formula; symmetry; case; theory; remark; result
gaseous AsO2; -; name: arsenic dioxide; binary-encounter-Bethe (BEB) theory on G0W0 levels//ωB97X-D3(BJ); not checked against measurements; "total electron impact ionisation cross-section at 100 eV 6.29 Å²; total electron impact ionisation cross-section at 200 eV 5.25 Å²; total electron impact ionisation cross-section at 500 eV 3.20 Å²; total electron impact ionisation cross-section at 1000 eV 1.97 Å²"
Na+Al co-substituted rocksalt ZnO (cation-site fractions: 8.33% Na, 8.33% Al); -; zero stress, one Zn40Na4Al4O48 special quasirandom structure (SQS); HSE06 on r2SCAN+rVV10 geometries; not checked against measurements; "VBM position with the wurtzite VBM as zero, anion-aligned -0.15 eV; CBM relative to wurtzite CBM (aligned at the anions) 0.38 eV"
diamond cubic Si; Fd-3m; K on Si's site, neutral, 1 unpaired electron, K relaxed off the site, 1e20 defects/cm³; PBEsol (partly with r2SCAN force constants) + T-matrix and Boltzmann transport; "the same calculation in r2SCAN missed its lab check; leaves out scattering by the defect's spin or reorientation; from a small supercell, whose images affect the defect strongly; rough, as an atom is too loosely held to be harmonic; rough, as it relaxed to another structure than r2SCAN's; that move may be an artifact of one k-point; sensitive to a small gap between the defect's levels"; "lattice thermal conductivity κL at 200 K 51.0 W/(m·K); lattice thermal conductivity κL at 400 K 31.6 W/(m·K); lattice thermal conductivity κL at 600 K 23.9 W/(m·K)"
cleavage of the Si–N bond of the silicon nitride cluster model Si(NH2)2F-NHSiH3 by HCl in aqueous solution; -; 3 additional explicit water molecules, 1 M preassociated etchant, associative pathway; ωB97M-V/C-PCM//B3LYP-D4; "this method missed its lab check; the change with temperature is unreliable; probably overstates the barrier, as another protonated group would leave first; another of the molecules may react from a side branch more easily; ωB97M-V's Si-N barriers are far below those from measured etch rates"; log10 of the pseudo-first-order Eyring rate constant per bond in s⁻¹ at 80 °C and 1 mol/L preassociated etchant 1.7
gallium zinc oxide (amorphous, 2 Ga per 1 Zn); -; "O atom (bonded to 3 Ga; 3.09 Å from the defect) at interstitial H (charge +1; as a hydroxyl; nearest metals Ga at 2.3 Å, Zn at 2.5 Å, Zn at 2.5 Å, Ga at 2.9 Å and Ga at 3.1 Å)"; HSE06 on r2SCAN geometries; "such values missed their lab check; a learned potential made the glass"; C_Q(¹⁷O) 6.34 MHz
hydroxylated hexagonal La2O3(0001), with 10.0 OH per nm²; -; "reaction O-TaCl4* + H2O → O-TaCl3(OH)* + HCl (co-reactant's ligand exchange; following O-H* + TaCl5 → O-TaCl4* + HCl; the grafted Ta is bonded to two O of the surface; one surface proton has also moved), 1.20 nm² cell"; r2SCAN+rVV10; not checked against measurements; "overall reaction energy, from separated reactants to separated products 0.27 eV; reaction energy at the most stable site found, from separated reactants to separated products 0.17 eV; energy change from separated reactants to products still adsorbed on the surface -0.20 eV; desorption energy of the volatile product 0.47 eV"
pristine (0001) facet of β-phase Si3N4; -; "surface Si atom (bonded to 3 N, and to N of the adsorbate; 0.2 Å below the adsorbate-free surface's top heavy atom; one of 3 alike) beside intact adsorbed Hf(NEtMe)4, θ = 0.67 nm⁻²"; r2SCAN on r2SCAN+rVV10 geometries; "the surface is metastable, as it has a lower form; partly dissociated, with a bond stretched by over 18%"; "Bader charge on Si in the ground state 3.05 e; final-state partial charge on Si from Bader analysis, including the charge of the core hole 2.94 e; initial-state Si 2p3/2 CLS range over like atoms (max − min) 0.05 eV"
amorphous phase of In-Ga-Zn-O with 5:1:6 cation stoichiometry; -; "In atom (bonded to 6 O; 2.67 Å from the defect) at interstitial H (charge +1; as a hydroxyl; nearest metals Zn at 2.4 Å, Ga at 2.5 Å, In at 2.7 Å, In at 2.7 Å and In at 3.0 Å)"; LAK on r2SCAN geometries; "such values missed their lab check, which had only other elements; a learned potential made the glass; includes a lasting rearrangement of the glass"; nuclear quadrupole interaction constant C_Q(¹¹⁵In) 94 MHz
corundum (aluminum oxide); -; oxygen–germanium defect pair (O_i–Ge_Al), charge 0, spin 1/2, about C1 symmetry, nucleus: O with 3 Al at 1.83 to 2.03 Å and 1 Ge at 1.88 Å, 3.89 Å from the atom with the most spin; r2SCAN on HSE06 geometries; this charge is never the stable one; spin-up minus spin-down electron count in the atom's Voronoi cell 0.036 electrons
water-solvated [VO(C2O4)(H2O)3] complex; -; "distorted octahedral, doublet, ligand bound by 2 carboxyl O; ligand, in any protonation state: oxalate"; ωB97M-V/SMD//B3LYP-D4 with no outer waters; -; "V–O(carboxyl) Wiberg bond index 0.46; Wiberg bond index between vanadium and the oxo oxygen 2.08; minimum V–water Wiberg bond order 0.16; max. WBI(V–OH2) 0.30"
Cl2 on the bare nickel (111) surface; -; coverage 1.20 per nm², reacted: split into 2 × Cl (on Ni), 1 Cl-Cl bond opened; r2SCAN+rVV10; -; closest bonding distance of adsorbate Cl to surface Ni 2.28 Å
bare Ge(100), with buckled dimers (p(2×2)); -; reaction BCl3 → BCl2* + Cl* (dissociative adsorption), 1.28 nm² cell; r2SCAN+rVV10; -; "ZPE shift of the forward reaction barrier, from the adsorbed state -0.01 eV; zero-point energy correction to the transition-state energy relative to the separated reactants 0.00 eV; zero-point vibrational energy (ZPVE) correction to the adsorption energy of the reactant before it reacts 0.00 eV; change in zero-point energy from the separated reactants to the product 0.02 eV"
InAl7N8; Cm; vanadium (V, which isn't a vacancy) on Al's site, an ordered alloy, on the 4b site with 4 N neighbours at a mean 1.90 Å; DD-RSH-CAM; -; "nearest-neighbour V–N distance, charge state -1 2.09 Å; off-center displacement of V (charge state -1) 0.07 Å"
α-AlF3 (01-12) surface with one additional AlF3 unit on it; -; ligand transfer F* + B(CH3)3 → CH3* + BF(CH3)2, which hands CH3 to the added Al atom (originally bonded to 5 F), 1.92 nm² surface cell; HSE06-D3(BJ)//r2SCAN+rVV10; not checked against measurements; "E_ads of the reactant prior to reaction (more negative = stronger binding) -0.62 eV; reaction energy with products still adsorbed, relative to the separated reactants -0.06 eV; reaction energy from the separated reactants to the separated products, in the surface's lowest form found 0.16 eV"
elementary reaction MoO2Br2(ads) + SiI3(ads) → MoO2Br(ads) + SiBrI3(ads) on Mo/Si-terminated tetr-MoSi2(110); -; -; r2SCAN+rVV10//rev-vdW-DF2; "the same calculation in rev-vdW-DF2 missed its lab check; a much lower path may exist"; activation energy relative to the separately adsorbed reactants 1.47 eV
β-Ga2O3; C2/m; S on O's site next to a vacancy of O, on the O site with 3 Ga neighbours at a mean 1.91 Å and the O site with 3 Ga neighbours at a mean 1.87 Å, net spin 1 μB at charge +1 and 0 μB at charge 0, in a metastable form at charge +1; HSE06 + one-dimensional multiphonon theory; "one charge is never the lowest (negative U); from an extrapolated curve; other routes probably dominate; such values missed their lab check badly, and real capture can be far faster"; "σn(T = 300 K) for direct multiphonon capture of an electron at a defect of charge +1 5.1e-15 cm²; σn(T = 150 K) for direct multiphonon capture of an electron at a defect of charge +1 1.9e-15 cm²; σn(T = 450 K) for direct multiphonon capture of an electron at a defect of charge +1 1.1e-14 cm²; electron trapping coefficient at room temperature via direct multiphonon emission, trap charge state +1 prior to capture 1.2e-07 cm³/s; thermal activation energy of σn near 300 K, electron capture at q = +1 0.05 eV"
amorphous In-Ga oxide (In:Ga = 1:2); -; "O atom (bonded to 2 In and 1 Ga; 3.03 Å from the defect) at an O vacancy holding two H (charge 0; as two H on metals; the missing O was bonded to 2 In and 1 Ga; nearest metals Ga at 1.9 Å, Ga at 2.7 Å, In at 2.9 Å, Ga at 3.2 Å and In at 3.3 Å)"; HSE06 on r2SCAN geometries; "such values missed their lab check; a learned potential made the glass"; C_Q(¹⁷O) 6.24 MHz
ZrSi2; Cmcm; Bi on Zr's site, rich limits set by the pure elements or spontaneous vacancies, ignoring other compounds; PBEsol on r2SCAN geometries; not checked against measurements; "solution energy of Bi under Zr-rich conditions, relative to bulk Bi 5.72 eV; solution energy of Bi under Si-rich conditions, relative to bulk Bi 3.44 eV"
amorphous phase of In-Ga-Zn-O with 4:1:1 cation stoichiometry; -; "Ga atom (bonded to 4 O; 2.87 Å from the defect) at interstitial H (charge -1; as a hydroxyl; nearest metals In at 2.6 Å, In at 2.7 Å, In at 2.7 Å, In at 2.7 Å and In at 2.7 Å)"; r2SCAN; "such values missed their lab check; a learned potential made the glass; the structure isn't a minimum in HSE06; it may ionize in a larger cell; metals trap two of the electrons, and in HSE06 such forms are almost never as stable as charge +1"; "⁷¹Ga C_Q 8.9 MHz; η (EFG) 0.88"
a single Zn adatom at an A step (with a square microfacet) of Au(111); -; -; transition-state theory on RPBE with r2SCAN+rVV10's prefactor; "the same calculation in r2SCAN+rVV10 missed its lab check on barriers; only a scale, as the barrier is under 3 kT"; "hop frequency per pathway for crossing the descending step at 100 °C 1.7e+11 s⁻¹; hop frequency per pathway for crossing the descending step at 250 °C 3.6e+11 s⁻¹; hop frequency per pathway for crossing the descending step at 400 °C 5.6e+11 s⁻¹"
Cl loss from MoCl4* to give MoCl3* and Cl* on the Si-terminated (110) facet of Mo3Si already carrying 8.9 Si adatoms per nm²; -; surface cell area 1.35 nm²; RPBE//rev-vdW-DF2; no saddle was found on the path; "energy of the highest point on the proposed path relative to the adsorbed reactant 0.02 eV; apparent activation energy along the proposed path, relative to the reactant in the gas phase -0.50 eV; difference in the proposed energy profile's maximum, precovered minus clean surface, with the gas phase as energy zero 0.75 eV"
zircon-type hafnium orthosilicate; -; interstitial tantalum atom (Ta_i); r2SCAN with HSE06 band edges; "a lower state may be missing; spin-orbit coupling matters here, and is left out; less sure for a partly filled d or f shell; the host's gap may be too narrow"; "E(+2/+1) - E_VBM 4.68 eV; E_CBM - E(+2/+1) 2.56 eV; E(-1/-2) - E_VBM 6.15 eV; E_CBM - E(-1/-2) 1.09 eV"
amorphous phase of In-Ga-Zn-O with 2:3:1 cation stoichiometry; -; "In atom (bonded to 5 O; 2.28 Å from the defect) at an O vacancy (charge 0; the missing O was bonded to 2 In, 1 Ga and 1 Zn; nearest metals Zn at 1.4 Å, In at 1.8 Å, In at 2.3 Å, Ga at 2.7 Å and Ga at 3.8 Å)"; LAK on r2SCAN geometries; "such values missed their lab check, which had only other elements; a learned potential made the glass"; nuclear quadrupole interaction constant C_Q(¹¹⁵In) 205 MHz
amorphous phase of In-Ga-Zn-O with 2:1:1 cation stoichiometry; -; "O atom (bonded to 3 In and 1 Ga; 2.90 Å from the defect) at an O vacancy with one H 3.4 Å away (charge -1; as H on metal; the missing O was bonded to 3 In and 1 Zn; the metals nearest to the vacant site are Ga at 1.6 Å, In at 1.7 Å, In at 2.4 Å, Zn at 3.0 Å and In at 3.6 Å)"; HSE06 on r2SCAN geometries; "such values missed their lab check; a learned potential made the glass; metals trap two of the electrons, and in HSE06 such forms are almost never as stable as charge +1"; C_Q(¹⁷O) 2.60 MHz
gaseous Ta(CH2SiMe3)Cl4; -; name: tetrachloro(trimethylsilylmethyl)tantalum; PBE0-D3(BJ)//ωB97X-D3(BJ); not checked against measurements; "VIE 9.91 eV; vertical electron affinity 1.88 eV; adiabatic EA 2.12 eV; vertical detachment energy (VDE) of the anion 2.42 eV"
gaseous Mg(EtCp)(NH2); -; name: amido(ethylcyclopentadienyl)magnesium; G0W0@ωB97X-D3(BJ)//ωB97X-D3(BJ); not checked against measurements; "IE of occupied level 14, numbered from the top with degenerate levels merged 17.6 eV; IE of occupied level 15, numbered from the top with degenerate levels merged 18.0 eV; IE of occupied level 16, numbered from the top with degenerate levels merged 20.4 eV; IE of occupied level 17, numbered from the top with degenerate levels merged 22.3 eV; IE of occupied level 18, numbered from the top with degenerate levels merged 24.6 eV; IE of occupied level 19, numbered from the top with degenerate levels merged 24.7 eV"
gallium zinc oxide (amorphous, 1 Ga per 2 Zn); -; O atom (bonded to 1 Ga and 3 Zn at 1.85 to 2.08 Å), defect-free, melt-quenched sample 6; LAK on r2SCAN geometries; "such values missed their lab check; a learned potential made the glass"; C_Q(¹⁷O) -1.94 MHz
bare Cu(110); -; ordered monolayer of the amine C18H39N (R-NH2 → RNH2*, R = octadecyl), 3.72 molecules per nm², 1 per cell; rev-vdW-DF2; "this kind of calculation missed its lab check; such tilts were far too large"; tail-group tilt (from surface normal) 47 degrees
gaseous SeBr(NH2); -; name: amidobromoselenium; G0W0@ωB97X-D3(BJ)//ωB97X-D3(BJ); -; "IE of occupied level 1, numbered from the top with degenerate levels merged 9.0 eV; IE of occupied level 2, numbered from the top with degenerate levels merged 10.5 eV; IE of occupied level 3, numbered from the top with degenerate levels merged 11.0 eV; IE of occupied level 4, numbered from the top with degenerate levels merged 11.4 eV; IE of occupied level 5, numbered from the top with degenerate levels merged 13.0 eV; IE of occupied level 6, numbered from the top with degenerate levels merged 15.2 eV"
reaction Ir(MeCp)(cod)* → Ir(cyclo[C(CH2)CHCHCHCH])(cod)* + H* on Ir(111) precovered with 3.7 NH per nm²; -; 1.61 nm² cell, cod: 1,5-cyclooctadiene; RPBE//rev-vdW-DF2; "the layer has a lower arrangement that the search missed; the search may have missed a lower arrangement of the layer; it binds differently on the clean surface"; TS energy shift, covered minus clean surface, gas-referenced 0.92 eV
reaction Co(iPr-amd)2(g) + 5 SiH2Cl2(g) → CoSi2(s) + 3 SiCl2(g) + 6 C2H2(g) + 4 HCN(g) + 12 H2(g) + 4 HCl(g); -; iPr-amd: N,N'-diisopropylacetamidinate; rev-vdW-DF2; this method missed its lab check, putting depositions too far uphill; "reaction energy without zero-point or thermal corrections 30.16 eV; ΔrG at 200 °C, pi = 1 bar for every gas 11.32 eV; ΔrG at 300 °C, pi = 1 bar for every gas 8.06 eV; ΔrG at 400 °C, pi = 1 bar for every gas 4.77 eV"
V_N near the Si3N4/Si(111) interface; -; 3-coordinated site (all Si) in amorphous Si3N4, 2.4 Å away from interface 1; TASK; "one site in one model; the defect moves or rebonds away from this site; the same calculation in HSE06 missed its lab check"; defect level (+1/-1) above EV of silicon 0.85 eV